Computed values

Within r2SCAN ΔSCF, Ta_{Ga} in IGZO in P2/m, no. 10 (Ga and Zn ordered in rows, charge +2, atom: O with 1 Ta at 1.85 Å and 2 Zn at 2.03 Å, 1.9 Å from the defect) (remark: such values missed their lab check) is found to have an O 1s binding energy shift with respect to the corresponding site in the pristine bulk of 1.44 eV, an O 1s XPS chemical shift vs. the mean of all oxygen sites in the defect-free crystal of 1.51 eV, an initial-state term of ΔEB(O 1s) (defective minus perfect crystal, same site) of 1.53 eV and a ΔEB(O 1s) due to final-state effects (vs. the same site in the pristine host) of -0.09 eV.